Relaxed structures from a DFT study of randomly placed Zr atoms on Cu sites in Cu (Fm-3m); 5.8 per 100 lattice sites

They can include metastable forms, forms that only their symmetry keeps from distorting, and reference structures, such as a clean host or a free molecule. Many lattices were held, and may come from another functional. Learned potentials proposed many of the starting structures, and made any amorphous part.

A periodic cell (196 Cu and 12 Zr atoms), relaxed in PBEsol with the lattice free:
208
Lattice="3.6414 -9.0492 9.0629 3.642 -7.2313 -10.8677 12.7564 5.4318 -0.0024" pbc="T T T"
Cu 7.221 -5.465 -9.192
Cu 9.178 -3.643 -9.192
Cu 5.351 -7.238 -9.102
Cu 11.016 -5.443 -9.075
Cu 12.771 -3.686 -9.022
Cu 16.398 -3.628 -9.028
Cu 14.661 -1.857 -8.944
Cu 8.995 -8.959 -7.393
Cu 7.178 -7.109 -7.353
Cu 9.24 -5.385 -7.387
Cu 11.001 -7.302 -7.299
Cu 5.262 -5.515 -7.318
Cu 16.394 -5.429 -7.282
Cu 14.539 -3.691 -7.268
Cu 12.741 -1.837 -7.3
Cu 5.449 -9.016 -7.227
Cu 3.606 -7.31 -7.199
Cu 12.793 -5.517 -7.235
Zr 7.151 -3.777 -7.159
Cu 11.035 -3.683 -7.244
Cu 14.646 0.019 -7.148
Cu 5.476 -10.946 -5.586
Cu 7.292 -9.134 -5.575
Cu 5.46 -7.234 -5.471
Cu 16.423 -7.196 -5.507
Cu 14.573 -5.469 -5.457
Cu 11.054 -5.404 -5.459
Cu 16.351 -3.679 -5.506
Cu 14.56 -1.862 -5.498
Cu 12.773 0.028 -5.481
Cu 9.09 -10.855 -5.375
Cu 12.74 -7.275 -5.408
Zr 9.034 -7.141 -5.447
Cu 3.691 -5.428 -5.437
Cu 12.827 -3.644 -5.447
Cu 11.131 -1.861 -5.351
Cu 10.904 -9.009 -5.316
Cu 7.064 -5.476 -5.283
Cu 9.168 -3.792 -5.345
Cu 5.302 -3.558 -5.286
Cu 7.209 -1.732 -5.303
Cu 7.277 -10.987 -3.711
Zr 5.517 -9.107 -3.653
Cu 16.456 -8.96 -3.711
Cu 18.234 -7.198 -3.707
Cu 16.365 -5.503 -3.657
Cu 7.248 -3.652 -3.67
Cu 14.635 -3.632 -3.682
Cu 9.21 -1.837 -3.746
Cu 11.022 -0.012 -3.666
Cu 12.708 1.914 -3.665
Cu 9.067 -12.743 -3.638
Cu 14.723 -10.9 -3.64
Cu 8.971 -9.045 -3.583
Cu 3.64 -7.281 -3.621
Cu 14.564 -7.213 -3.616
Cu 10.943 -7.089 -3.607
Cu 5.368 -5.434 -3.553
Cu 12.8 -5.393 -3.64
Cu 10.966 -3.688 -3.586
Cu 12.771 -1.941 -3.555
Cu 5.38 -1.699 -3.618
Zr 14.549 0.023 -3.578
Cu 7.31 0.134 -3.645
Cu 10.823 -10.883 -3.499
Cu 12.735 -8.937 -3.54
Cu 9.085 -5.364 -3.473
Cu 3.639 -3.518 -3.519
Cu 7.249 -7.137 -3.443
Cu 12.857 -10.866 -1.965
Cu 10.862 -8.898 -1.953
Cu 10.871 -12.813 -1.889
Cu 7.258 -12.673 -1.858
Cu 8.906 -10.883 -1.909
Cu 14.572 -8.996 -1.912
Cu 16.494 -7.249 -1.87
Cu 14.608 -5.358 -1.874
Cu 8.999 -14.532 -1.847
Cu 14.611 -12.745 -1.835
Cu 19.94 -10.852 -1.835
Zr 16.518 -10.823 -1.786
Cu 18.308 -8.943 -1.841
Cu 9.097 -7.178 -1.795
Cu 12.735 -7.118 -1.826
Cu 3.7 -5.456 -1.76
Cu 10.94 -5.426 -1.755
Cu 12.747 -3.679 -1.787
Cu 16.402 -3.656 -1.764
Cu 5.405 -3.598 -1.759
Cu 1.751 -3.467 -1.785
Cu 14.581 -1.972 -1.775
Cu 10.899 -1.853 -1.83
Zr 7.332 -1.783 -1.806
Cu 3.633 -1.731 -1.802
Cu 12.625 -0.033 -1.791
Cu 5.42 0.093 -1.823
Cu 9.25 0.062 -1.834
Cu 11.01 1.838 -1.83
Cu 12.732 3.678 -1.833
Cu 5.517 -10.921 -1.742
Cu 7.312 -9.037 -1.726
Cu 5.43 -7.21 -1.726
Cu 7.236 -5.312 -1.738
Cu 9.169 -3.639 -1.748
Zr 10.809 -10.808 -0.195
Cu 8.964 -12.768 -0.088
Cu 14.539 -10.773 -0.076
Cu 12.722 -8.99 -0.114
Cu 7.184 -14.499 -0.001
Cu 5.544 -9.044 -0.006
Cu 9.032 -8.902 0.02
Cu 10.936 -7.252 0.006
Cu 7.241 -7.179 -0.038
Zr 14.655 -7.178 0.02
Cu 5.408 -5.406 0.046
Cu 9.109 -5.446 0.026
Cu 16.514 -5.351 0.027
Cu 10.914 -3.641 0.011
Cu 3.597 -3.508 -0.037
Cu 12.685 -1.923 0.024
Cu 1.747 -1.769 0.026
Cu 5.402 -1.705 0.033
Cu 3.568 -0.014 -0.024
Cu 10.972 -0.009 0.029
Zr 14.556 -0.033 0.023
Cu 7.351 0.127 0.001
Cu 5.458 1.717 0.02
Cu 9.193 1.829 -0.018
Cu 12.724 1.842 0.033
Cu 11 3.552 0.015
Cu 7.351 -10.849 0.05
Cu 16.568 -9.01 0.125
Cu 3.675 -7.35 0.053
Cu 18.267 -7.207 0.067
Cu 12.695 -5.393 0.052
Cu 7.297 -3.653 0.128
Cu 14.567 -3.697 0.055
Cu 9.21 -1.784 0.067
Cu 5.337 -3.582 1.681
Cu 7.298 -1.685 1.657
Cu 7.332 -12.62 1.838
Cu 5.531 -10.779 1.811
Cu 7.281 -8.963 1.823
Cu 5.453 -7.265 1.802
Cu 9.094 -7.216 1.805
Cu 7.251 -5.54 1.769
Cu 10.941 -5.455 1.808
Cu 12.737 -3.652 1.842
Cu 9.196 -3.632 1.801
Cu 16.429 -3.637 1.837
Cu 10.982 -1.835 1.843
Cu 3.548 -1.746 1.801
Cu 5.448 0.047 1.81
Cu 9.186 0.018 1.785
Cu 10.943 1.785 1.827
Cu 9.043 -10.756 1.905
Zr 12.86 -10.801 1.94
Cu 10.857 -8.989 1.886
Cu 14.696 -8.989 1.895
Cu 12.712 -7.282 1.86
Cu 16.536 -7.142 1.907
Cu 3.689 -5.466 1.854
Cu 14.59 -5.356 1.915
Cu 1.833 -3.553 1.872
Cu 14.552 -1.943 1.855
Cu 12.684 -0.018 1.877
Zr 7.175 -3.576 3.517
Cu 14.579 -0.05 3.515
Cu 5.552 -12.558 3.626
Cu 7.247 -10.763 3.64
Cu 5.475 -9.012 3.611
Cu 3.604 -7.3 3.607
Cu 7.268 -7.214 3.641
Cu 10.93 -7.208 3.635
Cu 14.611 -7.186 3.603
Cu 5.412 -5.543 3.635
Cu 9.141 -5.5 3.581
Cu 12.755 -5.451 3.63
Cu 16.431 -5.371 3.637
Cu 3.705 -3.657 3.569
Cu 10.968 -3.649 3.598
Cu 9.197 -1.776 3.587
Cu 12.756 -1.832 3.639
Cu 10.943 -0.007 3.643
Cu 9.069 -8.957 3.671
Cu 12.795 -8.93 3.741
Cu 14.552 -3.634 3.684
Cu 5.456 -10.811 5.431
Cu 7.246 -9.004 5.432
Cu 5.411 -7.29 5.435
Cu 3.649 -5.469 5.36
Cu 14.57 -5.399 5.408
Cu 12.738 -3.609 5.414
Cu 16.407 -3.618 5.39
Cu 14.582 -1.775 5.386
Cu 9.09 -7.183 5.457
Cu 12.869 -7.235 5.454
Cu 7.206 -5.515 5.497
Cu 11.044 -5.534 5.452
Cu 10.998 -1.726 5.453
Zr 9.158 -3.682 5.568
Cu 14.626 -3.589 7.125
Cu 5.407 -9.058 7.244
Cu 7.209 -7.312 7.242
Cu 10.99 -7.266 7.244
Cu 3.617 -7.237 7.194
Cu 12.845 -5.485 7.209
Cu 9.106 -5.592 7.358

A periodic cell (196 Cu and 12 Zr atoms), relaxed in PBEsol with the lattice free:
208
Lattice="3.6253 -7.2813 -10.8563 -10.9346 3.6161 -7.2406 7.274 10.8783 -3.5817" pbc="T T T"
Cu 0.031 7.199 -21.596
Cu -1.6 3.622 -19.855
Cu 0.081 5.403 -19.858
Zr -3.703 3.596 -18.22
Cu 0.099 7.206 -18.193
Cu -1.669 1.732 -18.085
Cu 0.117 3.619 -18.108
Cu 1.887 5.433 -18.085
Cu -1.713 5.516 -18.106
Cu -5.398 -1.8 -18.032
Cu -3.51 0.03 -18.022
Cu -5.373 -3.639 -16.296
Cu -7.258 -1.822 -16.29
Cu -3.544 -1.78 -16.284
Cu 3.501 1.817 -16.27
Cu 3.602 5.372 -16.252
Cu 0.141 5.615 -16.251
Cu -1.872 7.135 -16.26
Cu 2.005 7.222 -16.254
Zr 0.021 8.961 -16.294
Cu -5.423 -0.093 -16.204
Cu -1.759 0.018 -16.242
Cu -3.578 1.745 -16.155
Cu 0.117 1.709 -16.249
Cu 1.745 3.648 -16.236
Cu 5.324 3.587 -16.249
Zr -1.658 3.665 -16.162
Cu -3.707 5.476 -16.234
Cu -3.549 -3.66 -14.514
Zr -0.112 -3.715 -14.481
Cu -5.322 -1.863 -14.531
Cu 1.695 -1.833 -14.53
Cu -0.024 -0.065 -14.454
Cu -7.276 -0.025 -14.515
Cu -5.452 1.781 -14.452
Cu -5.448 5.47 -14.459
Cu -3.625 7.256 -14.463
Cu -1.879 -1.761 -14.443
Cu 3.359 -0.06 -14.361
Cu -3.613 0 -14.419
Cu -1.732 1.716 -14.359
Cu 1.764 1.804 -14.421
Cu -3.658 3.62 -14.4
Cu 3.474 3.685 -14.398
Cu 7.237 3.653 -14.377
Cu 5.358 5.351 -14.412
Cu 1.801 5.496 -14.389
Cu 3.617 7.188 -14.357
Cu -1.872 9.04 -14.427
Cu 1.902 9.012 -14.385
Cu 0.118 3.662 -14.307
Cu -1.795 5.531 -14.333
Cu 0.004 7.223 -14.322
Zr 5.286 1.668 -14.199
Cu 3.322 -1.967 -12.705
Cu 5.404 -0.578 -12.705
Cu -5.36 -0.019 -12.686
Cu -7.222 1.701 -12.665
Cu -3.583 1.821 -12.687
Cu -5.495 3.608 -12.7
Cu -1.798 3.619 -12.674
Cu -3.621 5.409 -12.677
Cu -5.358 7.23 -12.7
Cu -3.636 9.017 -12.672
Cu -0.007 9.079 -12.653
Cu -0.062 -5.601 -12.622
Cu -1.928 -3.711 -12.569
Cu -3.608 -1.837 -12.632
Cu -0.111 -1.81 -12.562
Cu -1.821 -0.03 -12.58
Cu 1.608 -0.029 -12.608
Cu -0.015 1.814 -12.578
Cu 7.416 1.991 -12.635
Cu 9.163 3.679 -12.636
Cu 3.572 5.439 -12.551
Cu 7.185 5.408 -12.577
Cu 5.406 7.168 -12.583
Cu -1.824 7.283 -12.597
Cu 1.797 7.251 -12.572
Cu 3.658 8.977 -12.593
Cu -1.878 10.804 -12.645
Cu 1.641 -3.638 -12.528
Cu 3.341 1.943 -12.546
Cu 1.745 3.714 -12.503
Cu 5.373 3.737 -12.535
Cu -0.014 5.45 -12.549
Cu -7.254 -0.061 -10.886
Cu -3.634 -0.032 -10.861
Zr 3.61 -0.047 -10.853
Cu -9.178 1.701 -10.877
Cu -5.362 1.796 -10.947
Cu 5.403 1.936 -10.902
Cu -3.617 3.597 -10.897
Cu -7.18 3.707 -10.903
Cu -5.357 5.382 -10.903
Cu -1.858 5.424 -10.874
Cu 9.06 5.412 -10.888
Cu -3.61 7.213 -10.871
Cu -3.559 10.895 -10.855
Cu 1.709 -5.449 -10.754
Cu -0.138 -3.721 -10.815
Cu -1.872 -1.871 -10.794
Cu -1.856 1.791 -10.837
Cu -0.096 3.628 -10.793
Cu 3.564 3.64 -10.758
Cu 7.281 3.625 -10.806
Cu 1.755 5.479 -10.777
Cu 3.592 7.224 -10.767
Cu 7.215 7.185 -10.824
Cu -0.047 7.271 -10.832
Cu 1.797 9.027 -10.813
Cu -5.255 9.053 -10.849
Cu -1.851 9.057 -10.845
Cu -0.003 10.787 -10.812
Cu -1.846 12.713 -10.806
Cu 3.561 -3.564 -10.698
Cu 1.653 -1.88 -10.736
Cu -0.054 -0.013 -10.744
Cu 1.669 1.841 -10.72
Cu 5.412 5.434 -10.74
Cu 5.455 -1.93 -10.526
Cu -6.926 8.96 -9.16
Cu -5.387 -0.103 -9.053
Cu -1.909 -0.041 -9.064
Zr -7.237 1.798 -9.07
Cu -3.69 1.782 -9.062
Cu -1.886 3.591 -9.054
Cu -9.081 3.682 -9.139
Cu -5.363 3.671 -9.06
Cu 1.742 3.656 -9.053
Cu -3.596 5.425 -9.077
Cu -0.095 5.429 -9.067
Cu -5.361 7.145 -9.062
Cu -1.853 7.241 -9.078
Cu -0.073 9.038 -9.053
Cu 1.765 10.835 -9.052
Cu -1.792 10.885 -9.067
Cu -0.007 12.667 -9.091
Cu 1.733 -3.694 -9.021
Cu -0.103 -1.878 -9.004
Cu -0.108 1.798 -9
Cu 3.627 1.859 -8.987
Cu 5.456 3.652 -9.006
Cu -7.234 5.396 -9.029
Cu 3.579 5.396 -9.025
Cu 7.336 5.41 -9.046
Cu 5.427 7.196 -9.026
Cu 1.736 7.253 -9.029
Cu -3.565 9.047 -9.045
Cu 3.589 9.06 -9.009
Cu 3.593 -1.838 -8.902
Cu 1.718 -0.015 -8.911
Cu 5.528 0.031 -8.926
Cu 3.588 7.198 -7.376
Cu 1.765 -1.925 -7.297
Cu -3.66 -0.078 -7.272
Cu -0.161 -0.037 -7.283
Cu 3.693 0.014 -7.289
Cu -1.904 1.776 -7.283
Cu 1.767 1.894 -7.297
Cu -3.676 3.619 -7.256
Cu -0.065 3.6 -7.296
Cu 3.617 3.653 -7.26
Cu -1.881 5.411 -7.304
Cu 1.701 5.407 -7.289
Cu 5.502 5.438 -7.269
Cu -5.426 5.455 -7.26
Cu -3.596 7.228 -7.27
Cu -0.128 7.243 -7.31
Cu 7.28 7.215 -7.253
Cu 5.495 9.015 -7.286
Cu -1.844 9.054 -7.25
Cu 1.673 9.086 -7.284
Cu 3.555 10.909 -7.295
Cu -1.885 -1.886 -7.231
Cu -5.415 1.775 -7.215
Cu -7.29 3.693 -7.236
Cu -0.1 10.845 -7.24
Cu 1.69 12.579 -7.242
Cu -1.897 3.607 -5.562
Cu -0.153 5.395 -5.578
Cu 1.553 7.277 -5.566
Cu 1.788 -3.608 -5.472
Cu -0.081 -1.908 -5.522
Cu -1.867 -0.068 -5.487
Zr 1.807 -0.029 -5.485
Cu -3.67 1.734 -5.54
Cu -0.13 1.803 -5.469
Cu 3.702 1.895 -5.522
Cu -5.522 3.615 -5.536
Cu -3.677 5.484 -5.496
Cu -1.818 7.217 -5.459
Cu 1.715 3.569 -5.431
Cu 5.643 7.253 -5.401
Zr 3.637 8.986 -5.445
Cu 7.326 9.125 -5.384
Cu 5.449 10.835 -5.355
Zr 3.597 5.512 -5.331
Cu -0.204 3.627 -3.752
Cu 1.466 5.526 -3.846
Cu -0.083 -0.107 -3.665
Cu -1.899 1.681 -3.722
Cu 1.872 1.883 -3.666
Cu 3.856 3.479 -3.654
Cu 5.571 9.097 -3.518
Cu 3.814 7.285 -3.344
Zr -0.078 1.847 -1.792
Zr 1.917 3.869 -1.834

A periodic cell (196 Cu and 12 Zr atoms), relaxed in PBEsol with the lattice free:
208
Lattice="-0.0069 7.2252 10.8812 -0.0005 -10.8307 7.2493 14.5675 -0.0038 -0.0068" pbc="T T T"
Cu 12.827 -0.009 1.724
Cu 0.014 -1.793 1.819
Cu 3.718 -1.773 1.779
Cu 7.327 -1.76 1.78
Zr 10.814 -1.785 1.758
Cu 1.83 0.047 1.762
Cu 5.49 -0.042 1.805
Cu 8.993 0.115 1.805
Cu 14.551 -3.638 3.521
Cu 1.902 -1.717 3.51
Cu 0.011 0.138 3.475
Cu 12.737 -5.395 3.623
Cu 7.288 -3.561 3.577
Cu 3.686 -3.548 3.573
Cu 5.517 -1.794 3.595
Cu 12.704 -1.757 3.574
Cu 3.711 -0.024 3.575
Cu 12.61 1.652 3.611
Cu 5.455 1.793 3.636
Cu 10.898 -3.592 3.703
Cu 9.012 -1.787 3.702
Cu 7.274 -0.014 3.669
Cu 10.803 -0.004 3.719
Cu 1.937 1.704 3.668
Cu 9.084 1.72 3.765
Cu 5.442 -7.239 5.235
Cu 1.779 -7.254 5.32
Cu 9.159 -7.215 5.344
Cu 3.665 -5.399 5.253
Cu 7.285 -5.332 5.33
Cu 1.819 -3.625 5.261
Cu 3.645 -1.769 5.345
Cu 12.752 -7.222 5.354
Cu 10.89 -5.438 5.37
Cu 14.526 -5.384 5.377
Cu 5.496 -3.57 5.358
Cu 9.092 -3.627 5.379
Cu 12.718 -3.624 5.398
Cu 10.928 -1.806 5.436
Zr 0.024 -1.687 5.37
Cu 5.444 -0.02 5.365
Cu 12.636 0.052 5.439
Cu 7.226 1.832 5.412
Cu 7.254 -1.827 5.46
Cu 1.995 0.056 5.477
Cu 0.034 1.562 5.522
Cu 3.741 1.8 5.45
Cu 10.867 1.833 5.521
Cu 1.962 3.567 5.488
Cu 9.072 -0.044 5.557
Cu 12.647 3.601 5.653
Cu 9.161 -9.121 7.135
Zr 7.243 -7.27 7.148
Cu 14.554 -7.278 7.122
Cu 10.929 -7.247 7.116
Cu 1.747 -5.437 7.062
Cu 12.684 -5.426 7.139
Cu 7.148 0.049 7.126
Cu 9.016 1.917 7.149
Cu 0.063 3.472 7.121
Cu 5.441 -9.2 7.19
Cu 1.799 -9.084 7.184
Cu 12.724 -9.034 7.153
Zr 3.68 -7.208 7.206
Cu 5.515 -5.315 7.235
Cu 9.172 -5.342 7.202
Cu 0.028 -3.562 7.212
Cu 7.287 -3.643 7.234
Cu 10.949 -3.609 7.193
Cu 9.084 -1.942 7.179
Cu 10.947 -0.026 7.246
Cu 1.92 1.814 7.231
Cu 5.458 1.835 7.237
Cu 7.232 3.644 7.221
Zr 3.586 -3.583 7.265
Cu 5.535 -1.809 7.26
Cu 12.704 -1.795 7.259
Cu 1.818 -1.726 7.271
Cu 3.784 -0.048 7.266
Cu 12.723 1.784 7.274
Cu 3.718 3.594 7.286
Cu 10.819 3.644 7.28
Cu 14.52 0.028 7.359
Cu 14.534 -8.957 8.926
Cu 10.981 -9.238 9.008
Cu 12.589 -7.298 8.988
Zr 0.01 -5.411 9.047
Cu 10.892 -1.857 9.037
Zr 8.927 -0.014 8.958
Cu 12.766 0.002 9.046
Cu 10.897 1.82 8.967
Cu 9.022 3.578 9.048
Cu 12.661 3.591 9.014
Zr 0.086 5.34 8.979
Cu 7.24 5.428 9.013
Cu 3.702 -9.105 9.079
Cu 7.187 -9.065 9.126
Cu 1.84 -7.354 9.119
Cu 7.298 -5.354 9.121
Cu 11.043 -5.298 9.082
Cu 9.116 -3.624 9.071
Cu 12.712 -3.525 9.064
Cu 7.196 -1.96 9.088
Cu 14.502 -1.86 9.105
Cu 5.567 -0.016 9.117
Cu 3.827 1.808 9.113
Cu 7.14 1.932 9.059
Cu 14.523 1.939 9.096
Cu 1.958 3.471 9.09
Cu 5.443 3.716 9.095
Cu 3.585 5.422 9.064
Cu 10.898 5.38 9.091
Zr 9.254 -7.25 9.168
Cu 5.462 -7.192 9.167
Cu 3.521 -5.411 9.197
Cu 5.462 -3.668 9.167
Cu 1.824 -3.43 9.224
Cu 3.781 -1.755 9.209
Zr 1.85 0.05 9.174
Cu 10.859 3.509 10.801
Cu 9.006 5.407 10.753
Cu 12.763 5.366 10.842
Cu 3.631 -7.268 10.895
Cu 7.242 -7.213 10.916
Cu 5.453 -5.423 10.902
Cu 9.139 -5.299 10.944
Cu 3.665 -3.584 10.942
Cu 10.907 -3.528 10.923
Cu 9.015 -1.875 10.946
Cu 12.803 -1.885 10.94
Cu 14.444 0.023 10.925
Cu 5.489 1.834 10.943
Cu 8.982 1.869 10.916
Cu 12.805 1.923 10.89
Cu 3.687 3.635 10.92
Cu 7.217 3.669 10.881
Cu 5.463 5.474 10.858
Cu 11.084 -7.223 11.018
Cu 1.857 -5.398 11.023
Cu 12.674 -5.321 10.997
Cu 0.01 -3.625 11.041
Cu 7.276 -3.64 10.963
Cu 1.81 -1.821 11.04
Cu 5.515 -1.813 10.968
Cu 3.769 0.035 11.015
Cu 7.225 0.001 11.002
Zr 10.971 0.03 10.976
Cu 1.863 1.896 11.02
Cu 0.069 3.609 10.984
Cu 1.878 5.414 10.95
Zr 14.465 -7.354 11.055
Cu 9.09 -7.165 12.61
Cu 5.446 -7.204 12.685
Cu 3.714 -5.43 12.666
Cu 7.274 -5.426 12.674
Cu 10.863 -5.376 12.729
Cu 5.464 -3.634 12.697
Cu 3.663 -1.814 12.71
Cu 14.56 -1.755 12.722
Cu 1.814 0.02 12.654
Cu 9.019 0.004 12.745
Cu 0.011 1.774 12.715
Cu 3.676 1.842 12.734
Cu 7.227 1.815 12.723
Cu 8.988 3.581 12.692
Cu 12.764 3.603 12.69
Cu 5.48 3.663 12.687
Cu 14.551 -5.372 12.821
Cu 1.848 -3.622 12.755
Cu 9.099 -3.607 12.777
Cu 12.716 -3.596 12.771
Cu 10.914 -1.882 12.805
Cu 7.275 -1.833 12.755
Cu 5.481 -0.011 12.804
Cu 12.796 0.022 12.811
Cu 10.898 1.955 12.781
Cu 1.859 3.66 12.752
Cu 1.948 -5.468 14.418
Cu 1.823 -1.794 14.446
Cu 3.589 -0.013 14.44
Cu 10.918 0.03 14.424
Cu 1.804 1.799 14.438
Cu 9.061 -5.45 14.505
Cu 5.44 -5.426 14.483
Cu 12.654 -5.405 14.49
Cu 7.262 -3.686 14.452
Cu 3.66 -3.642 14.452
Cu 0.014 -3.52 14.459
Cu 5.459 -1.861 14.456
Cu 9.09 -1.815 14.508
Cu 12.741 -1.802 14.515
Cu 0.006 0.007 14.516
Cu 7.303 0.004 14.535
Cu 9.073 1.818 14.474
Cu 5.477 1.854 14.454
Cu 10.895 -3.657 14.56
Cu 9.08 -3.646 16.246
Cu 7.263 -1.926 16.177
Cu 3.657 -1.845 16.188
Cu 10.912 -1.777 16.211
Cu 5.433 -3.66 16.262
Cu 1.872 -3.555 16.256
Cu 12.727 -3.592 16.267
Cu 14.559 -1.851 16.271
Cu 10.936 -3.59 17.972
Cu -0.004 -3.611 18.117
Cu 3.602 -3.61 18.094
Cu 7.292 -3.596 18.082
